First-principles data

Q: What does TASK give for V_O near the Al2O3/In0.5Ga0.5As(110) interface (1.8 Å into the amorphous Al2O3 from interface 2, the lower (110) face of In0.5Ga0.5As against Al2O3, at a site bonded to 3 Al) (remark: one site in one model; shallow levels aren't counted)?
A: The equilibrium defect charge state across the full band gap of In0.5Ga0.5As is 0.00 e.